First-principles data

formula, system, functional, remark, result
nitrogen vacancy with an added hydrogen atom near the interface of SiO₂ deposited on the polar faces of GaN, "1.3 Å deep in GaN, interface 1, Ga-face (0001) GaN/SiO₂", hybrid DFT (HSE06), one site in one model; the passivant doesn't stay bonded at the defect; this method missed its lab check, "isotropic 69Ga hyperfine splitting constant of the atom bearing the most spin density, in the -1 charge state 3025.7 MHz"
As vacancy near the interface of pseudomorphic Al₀.₂₅Ga₀.₇₅As on GaAs(001), "at a depth of 5.0 Å in the Al₀.₂₅Ga₀.₇₅As from interface 1, with 1 Al + 3 Ga as nearest neighbors", hybrid DFT (HSE06), one site in one model; this method missed its lab check, "isotropic 69Ga hyperfine splitting constant of the atom bearing the most spin density, in the -2 charge state 1497.0 MHz"